Simulation summary

compound, symmetry, case, functional, remark, result
ZrTiVN₃, "P3m1, No. 156", -, PET-OMAD-S (machine-learned potential), -, elastic stiffness c44 184.5 GPa; Voigt-Reuss-Hill Poisson ratio ν_VRH 0.287
HfWN, "P3m1, No. 156", "neutral Hf-site vacancy (V(Hf)), pure-element reservoirs, 27-atom supercell", HSE06, doubtful: it includes the strain energy of another functional's geometry, E_form 3.1 eV